Calculated properties

low-cristobalite SiO2(101) (single-silanol coverage: 4.9 nm⁻²), band of the bend of OH bonded to Hf and Si (mixed with the Si-O stretch of OH bonded to Si; one mode per cell) at the reacting site before the step O-Hf(OMe)3* → O-HfH(OMe)2* + H2C=O (earlier: Hf(OMe)4 monomer binds at O-H and loses OMe as MeOH), 1.6 nm² cell by rev-vdW-DF2 (remark: not checked against measurements) → integrated IR absorption intensity per cell, polarised along the surface normal 62 km/mol